Relaxed structures from a DFT study of B on Si's site at the C core of the Lomer edge dislocation in SiC (F-43m)

They can include metastable forms and reference structures, such as a clean host or a free molecule. Learned potentials proposed many of the starting structures, and made any amorphous part.

The defect in the dipole's cell (BC280Si279, charge +1), relaxed in r2SCAN:
560
Lattice="15.3561 -15.482 -1.5404 15.3562 15.482 1.5401 0 0 12.3218" pbc="T T T"
Si 15.31 -13.821 0.001
C 13.903 -12.656 0.001
C 16.961 -12.726 0
Si 15.74 -9.4 0
Si 18.824 -9.443 0
Si 12.724 -9.328 -0.003
Si 9.698 -9.241 -0.024
C 20.429 -8.353 0
C 14.266 -8.271 -0.001
C 17.308 -8.306 -0.001
C 8.188 -8.19 0.001
C 11.251 -8.226 -0.008
Si 6.65 -5.161 0
Si 9.724 -5.161 0
Si 12.728 -5.076 -0.001
Si 15.727 -4.991 -0.001
Si 18.819 -4.948 -0.001
Si 21.966 -4.879 0
Si 25.122 -4.879 0
C 8.187 -4.174 0
C 5.179 -4.057 0
C 11.196 -4.057 0
C 14.161 -3.908 -0.001
C 17.212 -3.86 -0.001
C 20.339 -3.787 -0.001
C 26.749 -3.788 0
C 23.544 -3.689 0
Si 7.037 -1.038 0
Si 9.337 -1.038 0
Si 4.178 -0.676 0
Si 12.195 -0.675 0
Si 1.128 -0.582 0.001
Si 15.246 -0.582 -0.001
Si 18.352 -0.515 -0.001
Si 28.736 -0.516 0
Si 21.543 -0.364 -0.001
Si 25.546 -0.364 0.001
C 23.546 3.39 1.421
C 15.066 -14.907 1.54
Si 14.071 -11.566 1.542
Si 17.122 -11.632 1.541
C 18.758 -10.561 1.54
C 15.66 -10.492 1.54
C 12.672 -10.379 1.54
Si 8.187 -7.185 1.539
Si 11.26 -7.199 1.534
Si 14.282 -7.201 1.539
Si 17.322 -7.194 1.539
Si 20.434 -7.203 1.54
Si 23.544 -7.207 1.54
C 6.642 -6.176 1.54
C 9.733 -6.176 1.54
C 12.77 -6.126 1.536
C 15.783 -6.084 1.539
C 18.865 -6.074 1.539
C 21.988 -6.033 1.54
Si 8.187 -3.172 1.541
Si 5.251 -3.016 1.54
Si 11.123 -3.016 1.54
Si 14.036 -2.823 1.539
Si 17.093 -2.759 1.539
Si 20.254 -2.665 1.54
Si 26.835 -2.665 1.541
Si 23.545 -2.535 1.54
C 6.771 -2.046 1.54
C 9.604 -2.046 1.54
C 3.93 -1.757 1.54
C 12.445 -1.756 1.54
C 15.463 -1.669 1.54
C 18.558 -1.609 1.539
C 28.529 -1.61 1.54
C 21.772 -1.473 1.54
C 25.317 -1.474 1.541
Si 6.234 1.437 1.54
Si 10.14 1.437 1.54
Si 3.046 1.599 1.541
Si 13.328 1.599 1.54
Si 16.422 1.661 1.54
Si 19.449 1.755 1.54
Si 27.64 1.755 1.542
Si 22.278 2.101 1.519
Si 24.813 2.101 1.522
C 8.188 2.411 1.54
C 4.777 2.656 1.54
C 11.599 2.656 1.54
C 14.771 2.755 1.54
C 17.831 2.826 1.541
C 20.723 3.046 1.539
C 26.369 3.044 1.54
Si 6.621 5.946 1.54
Si 9.755 5.946 1.54
Si 12.908 6.039 1.54
Si 15.992 6.082 1.54
Si 19.008 6.155 1.537
Si 22.032 6.242 1.516
C 8.188 7.112 1.54
C 11.302 7.129 1.54
C 14.424 7.175 1.54
C 17.466 7.211 1.539
C 20.481 7.257 1.531
Si 19.002 10.406 1.54
Si 12.913 10.533 1.54
Si 16.004 10.491 1.54
C 14.519 11.622 1.54
C 17.57 11.574 1.54
Si 23.544 4.277 3.035
Si 15.316 -13.821 3.081
C 13.916 -12.655 3.081
C 16.968 -12.726 3.081
Si 15.746 -9.398 3.08
Si 18.827 -9.442 3.08
Si 12.735 -9.322 3.08
Si 9.724 -9.213 3.078
C 20.431 -8.352 3.08
C 14.273 -8.267 3.08
C 17.312 -8.304 3.08
C 8.188 -8.196 3.08
C 11.266 -8.213 3.079
Si 6.649 -5.162 3.08
Si 9.724 -5.162 3.08
Si 12.729 -5.077 3.078
Si 15.728 -4.991 3.079
Si 18.819 -4.948 3.08
Si 21.967 -4.878 3.08
Si 25.122 -4.878 3.08
C 8.187 -4.176 3.08
C 5.179 -4.059 3.08
C 11.196 -4.059 3.08
C 14.161 -3.909 3.079
C 17.213 -3.86 3.079
C 20.339 -3.787 3.08
C 26.749 -3.788 3.081
C 23.544 -3.689 3.08
Si 7.037 -1.038 3.081
Si 9.337 -1.038 3.081
Si 4.178 -0.676 3.081
Si 12.195 -0.676 3.08
Si 1.128 -0.583 3.081
Si 15.246 -0.583 3.08
Si 18.352 -0.515 3.08
Si 28.735 -0.516 3.081
Si 21.548 -0.353 3.075
Si 25.541 -0.354 3.077
C 5.897 0.379 3.08
C 10.477 0.379 3.081
C 2.798 0.516 3.08
C 13.576 0.516 3.08
C 16.665 0.576 3.08
C 19.763 0.674 3.08
C 27.325 0.673 3.081
C 22.732 1.089 3.067
C 24.358 1.088 3.069
Si 8.188 3.579 3.08
Si 4.907 3.762 3.081
Si 11.469 3.762 3.081
Si 14.61 3.85 3.081
Si 17.661 3.916 3.082
Si 20.615 4.097 3.081
Si 26.474 4.097 3.081
C 6.596 4.784 3.08
C 9.78 4.784 3.08
C 12.974 4.921 3.081
C 16.072 4.99 3.081
C 19.06 5.103 3.08
C 22.017 5.266 3.077
C 25.072 5.266 3.078
Si 11.298 8.278 3.08
Si 14.41 8.288 3.08
Si 17.45 8.282 3.079
Si 20.47 8.284 3.074
C 9.744 9.448 3.08
C 12.867 9.407 3.08
C 15.948 9.397 3.08
C 18.961 9.356 3.077
Si 14.638 12.723 3.081
Si 17.693 12.659 3.08
C 16.268 13.812 3.08
C 15.068 -14.908 4.621
Si 14.075 -11.565 4.621
Si 17.124 -11.632 4.621
C 18.759 -10.56 4.62
C 15.663 -10.491 4.62
C 12.676 -10.377 4.62
Si 8.187 -7.184 4.62
Si 11.268 -7.191 4.621
Si 14.285 -7.199 4.62
Si 17.324 -7.193 4.62
Si 20.435 -7.203 4.621
Si 23.544 -7.206 4.621
C 6.641 -6.177 4.621
C 9.733 -6.177 4.621
C 12.775 -6.122 4.621
C 15.785 -6.083 4.62
C 18.866 -6.073 4.62
C 21.988 -6.033 4.621
Si 8.187 -3.173 4.621
Si 5.251 -3.017 4.621
Si 11.123 -3.017 4.62
Si 14.036 -2.824 4.62
Si 17.093 -2.759 4.62
Si 20.256 -2.662 4.618
Si 26.833 -2.662 4.62
Si 23.545 -2.532 4.619
C 6.771 -2.047 4.62
C 9.604 -2.047 4.62
C 3.93 -1.758 4.621
C 12.444 -1.757 4.62
C 15.462 -1.671 4.62
C 18.558 -1.61 4.62
C 28.53 -1.611 4.621
C 21.773 -1.469 4.617
C 25.315 -1.47 4.618
Si 6.235 1.437 4.621
Si 10.139 1.437 4.621
Si 3.049 1.598 4.621
Si 13.325 1.599 4.621
Si 16.415 1.661 4.621
Si 19.437 1.758 4.622
Si 27.651 1.757 4.623
Si 22.257 2.089 4.618
Si 24.832 2.089 4.62
C 8.188 2.41 4.621
C 4.779 2.656 4.621
C 11.596 2.656 4.621
C 14.763 2.756 4.621
C 17.816 2.827 4.621
C 20.703 3.045 4.62
C 26.386 3.045 4.621
C 23.544 3.327 4.604
Si 6.622 5.946 4.621
Si 9.754 5.946 4.621
Si 12.905 6.04 4.621
Si 15.986 6.084 4.621
Si 18.997 6.16 4.62
Si 22.007 6.269 4.618
C 8.188 7.112 4.621
C 11.301 7.13 4.621
C 14.42 7.177 4.621
C 17.458 7.214 4.621
C 20.465 7.27 4.619
Si 19.001 10.405 4.619
Si 12.913 10.534 4.621
Si 16.003 10.491 4.62
C 14.519 11.621 4.621
C 17.57 11.573 4.619
Si 15.316 -13.821 6.16
C 13.915 -12.655 6.16
C 16.968 -12.726 6.161
Si 15.746 -9.398 6.161
Si 18.827 -9.442 6.161
Si 12.735 -9.323 6.162
Si 9.723 -9.214 6.164
C 20.431 -8.352 6.161
C 14.273 -8.267 6.161
C 17.312 -8.305 6.161
C 8.187 -8.196 6.161
C 11.266 -8.213 6.162
Si 6.649 -5.162 6.161
Si 9.724 -5.162 6.161
Si 12.729 -5.077 6.162
Si 15.728 -4.991 6.161
Si 18.82 -4.946 6.16
Si 21.967 -4.877 6.161
Si 25.122 -4.877 6.161
C 8.187 -4.176 6.161
C 5.179 -4.059 6.161
C 11.196 -4.059 6.161
C 14.16 -3.909 6.162
C 17.213 -3.859 6.161
C 20.341 -3.785 6.16
C 26.747 -3.785 6.161
C 23.544 -3.687 6.161
Si 7.037 -1.038 6.16
Si 9.337 -1.038 6.16
Si 4.179 -0.677 6.161
Si 12.194 -0.676 6.161
Si 1.129 -0.584 6.161
Si 15.245 -0.583 6.161
Si 18.352 -0.515 6.16
Si 28.736 -0.516 6.161
Si 21.549 -0.359 6.16
Si 25.54 -0.359 6.161
C 5.897 0.378 6.161
C 10.477 0.378 6.161
C 2.799 0.515 6.161
C 13.575 0.515 6.161
C 16.663 0.574 6.161
C 19.76 0.672 6.16
C 27.328 0.672 6.161
C 22.728 1.074 6.16
C 24.361 1.074 6.161
Si 8.188 3.579 6.161
Si 4.908 3.762 6.161
Si 11.467 3.762 6.161
Si 14.607 3.85 6.161
Si 17.657 3.917 6.161
Si 20.61 4.099 6.16
Si 26.478 4.099 6.161
Si 23.544 4.285 6.161
C 6.596 4.784 6.161
C 9.779 4.784 6.161
C 12.972 4.921 6.161
C 16.068 4.991 6.161
C 19.056 5.104 6.161
C 22.015 5.266 6.161
C 25.073 5.266 6.161
Si 11.297 8.279 6.161
Si 14.408 8.289 6.161
Si 17.447 8.284 6.161
Si 20.462 8.292 6.161
C 9.743 9.449 6.161
C 12.865 9.408 6.162
C 15.946 9.398 6.161
C 18.956 9.36 6.161
Si 14.638 12.722 6.161
Si 17.694 12.658 6.161
C 16.269 13.81 6.161
C 15.066 -14.906 7.701
Si 14.07 -11.567 7.7
Si 17.121 -11.632 7.7
C 18.757 -10.561 7.701
C 15.66 -10.492 7.701
C 12.672 -10.379 7.701
Si 8.186 -7.185 7.702
Si 11.259 -7.199 7.707
Si 14.281 -7.201 7.702
Si 17.322 -7.194 7.701
Si 20.434 -7.203 7.701
Si 23.544 -7.207 7.701
C 6.642 -6.176 7.701
C 9.732 -6.176 7.702
C 12.769 -6.127 7.705
C 15.783 -6.084 7.702
C 18.865 -6.073 7.701
C 21.988 -6.033 7.701
Si 8.187 -3.173 7.701
Si 5.251 -3.016 7.701
Si 11.122 -3.016 7.701
Si 14.036 -2.823 7.701
Si 17.093 -2.759 7.701
Si 20.256 -2.662 7.702
Si 26.833 -2.662 7.703
Si 23.545 -2.532 7.702
C 6.771 -2.047 7.701
C 9.603 -2.047 7.701
C 3.93 -1.757 7.701
C 12.444 -1.757 7.701
C 15.462 -1.67 7.701
C 18.558 -1.61 7.701
C 28.53 -1.611 7.702
C 21.773 -1.469 7.703
C 25.315 -1.47 7.704
Si 6.235 1.437 7.701
Si 10.139 1.437 7.701
Si 3.049 1.599 7.701
Si 13.325 1.599 7.7
Si 16.415 1.661 7.7
Si 19.437 1.758 7.699
Si 27.651 1.757 7.7
Si 22.257 2.089 7.701
Si 24.832 2.089 7.704
C 8.188 2.41 7.701
C 4.779 2.656 7.701
C 11.596 2.656 7.701
C 14.763 2.756 7.701
C 17.816 2.827 7.7
C 20.703 3.045 7.701
C 26.386 3.046 7.701
C 23.544 3.327 7.717
Si 6.622 5.946 7.701
Si 9.754 5.946 7.701
Si 12.904 6.04 7.701
Si 15.985 6.084 7.701
Si 18.997 6.161 7.701
Si 22.006 6.27 7.703
C 8.188 7.112 7.701
C 11.3 7.13 7.701
C 14.42 7.177 7.702
C 17.458 7.214 7.702
C 20.465 7.27 7.702
Si 19.001 10.406 7.703
Si 12.912 10.535 7.702
Si 16.002 10.491 7.702
C 14.518 11.622 7.702
C 17.57 11.573 7.702
Si 15.31 -13.821 9.241
C 13.903 -12.656 9.24
C 16.961 -12.726 9.241
Si 15.74 -9.4 9.241
Si 18.824 -9.443 9.241
Si 12.723 -9.328 9.244
C 20.429 -8.353 9.241
C 14.266 -8.271 9.242
C 17.308 -8.306 9.241
C 8.187 -8.19 9.24
Si 6.65 -5.161 9.241
Si 9.723 -5.161 9.241
Si 12.728 -5.076 9.242
Si 15.727 -4.991 9.241
Si 18.819 -4.948 9.241
Si 21.967 -4.878 9.241
Si 25.122 -4.878 9.241
C 8.187 -4.174 9.241
C 5.179 -4.058 9.242
C 11.195 -4.058 9.241
C 14.16 -3.908 9.242
C 17.212 -3.86 9.241
C 20.339 -3.787 9.241
C 26.749 -3.788 9.242
C 23.544 -3.689 9.241
Si 7.037 -1.038 9.241
Si 9.337 -1.038 9.241
Si 4.178 -0.676 9.241
Si 12.195 -0.675 9.241
Si 1.128 -0.583 9.242
Si 15.246 -0.582 9.241
Si 18.352 -0.515 9.24
Si 28.735 -0.515 9.241
Si 21.548 -0.353 9.244
Si 25.541 -0.353 9.246
C 5.897 0.379 9.241
C 10.477 0.379 9.241
C 2.798 0.516 9.242
C 13.576 0.516 9.241
C 16.665 0.576 9.241
C 19.763 0.674 9.241
C 27.325 0.673 9.242
Si 8.188 3.579 9.241
Si 4.906 3.762 9.241
Si 11.469 3.762 9.241
Si 14.61 3.85 9.24
Si 17.661 3.916 9.239
Si 20.614 4.097 9.239
Si 26.473 4.096 9.242
C 6.596 4.784 9.241
C 9.78 4.784 9.241
C 12.974 4.921 9.241
C 16.071 4.99 9.241
C 19.06 5.103 9.241
C 22.016 5.267 9.244
C 25.071 5.265 9.245
Si 11.298 8.279 9.241
Si 14.409 8.289 9.242
Si 17.45 8.282 9.243
Si 20.469 8.285 9.247
C 9.744 9.449 9.241
C 12.866 9.408 9.242
C 15.948 9.397 9.242
C 18.961 9.356 9.245
Si 14.638 12.723 9.242
Si 17.694 12.659 9.242
C 16.268 13.811 9.242
Si 9.696 -9.242 9.266
C 11.25 -8.227 9.25
C 22.732 1.089 9.253
C 24.357 1.088 9.254
Si 23.542 4.277 9.286
C 15.065 -14.906 10.782
Si 14.052 -11.569 10.782
Si 17.114 -11.633 10.782
C 18.753 -10.561 10.781
C 15.648 -10.494 10.781
C 12.643 -10.384 10.782
Si 8.186 -7.184 10.782
Si 11.26 -7.197 10.782
Si 14.28 -7.201 10.781
Si 17.321 -7.194 10.781
Si 20.433 -7.204 10.781
Si 23.544 -7.207 10.781
C 6.642 -6.174 10.782
C 9.732 -6.174 10.782
C 12.77 -6.125 10.781
C 15.782 -6.085 10.781
C 18.864 -6.074 10.781
C 21.988 -6.034 10.781
Si 8.187 -3.172 10.781
Si 5.251 -3.016 10.782
Si 11.122 -3.016 10.781
Si 14.036 -2.823 10.781
Si 17.093 -2.759 10.781
Si 20.254 -2.665 10.78
Si 26.834 -2.665 10.781
Si 23.545 -2.535 10.781
C 6.771 -2.046 10.782
C 9.604 -2.046 10.782
C 3.93 -1.757 10.782
C 12.444 -1.756 10.782
C 15.463 -1.669 10.782
C 18.558 -1.609 10.781
C 28.529 -1.61 10.782
C 21.772 -1.473 10.781
C 25.317 -1.474 10.781
Si 6.234 1.437 10.781
Si 10.14 1.437 10.781
Si 3.046 1.599 10.782
Si 13.329 1.599 10.781
Si 16.422 1.661 10.78
Si 19.449 1.755 10.779
Si 27.64 1.755 10.781
Si 22.278 2.1 10.799
Si 24.813 2.101 10.802
C 8.188 2.411 10.782
C 4.776 2.656 10.782
C 11.599 2.656 10.781
C 14.771 2.756 10.781
C 17.831 2.826 10.781
C 20.723 3.045 10.781
C 26.369 3.045 10.782
Si 6.621 5.946 10.782
Si 9.754 5.946 10.782
Si 12.907 6.039 10.782
Si 15.992 6.082 10.782
Si 19.007 6.156 10.784
Si 22.03 6.242 10.805
C 8.188 7.112 10.782
C 11.302 7.129 10.782
C 14.424 7.175 10.782
C 17.465 7.211 10.783
C 20.48 7.257 10.79
Si 19.001 10.407 10.782
Si 12.913 10.534 10.782
Si 16.003 10.491 10.782
C 14.519 11.622 10.782
C 17.57 11.574 10.782
C 23.545 3.39 10.9
C 5.897 0.379 12.322
C 10.478 0.379 12.322
C 2.797 0.516 12.322
C 13.577 0.516 12.322
C 16.667 0.577 12.322
C 19.766 0.673 12.321
C 27.323 0.672 12.322
C 22.738 1.063 12.321
C 24.353 1.062 12.322
Si 8.188 3.579 12.322
Si 4.904 3.762 12.322
Si 11.472 3.762 12.322
Si 14.618 3.849 12.322
Si 17.68 3.914 12.321
Si 20.666 4.098 12.321
Si 26.423 4.096 12.322
B 23.534 4.246 12.321
C 6.595 4.784 12.322
C 9.781 4.784 12.322
C 12.979 4.92 12.322
C 16.085 4.988 12.322
C 19.091 5.099 12.322
C 22.132 5.204 12.321
C 24.96 5.202 12.323
Si 11.299 8.278 12.322
Si 14.411 8.288 12.322
Si 17.451 8.282 12.322
Si 20.469 8.287 12.321
C 9.744 9.448 12.322
C 12.867 9.407 12.322
C 15.949 9.397 12.322
C 18.961 9.358 12.322
Si 14.638 12.723 12.322
Si 17.694 12.659 12.322
C 16.268 13.812 12.322
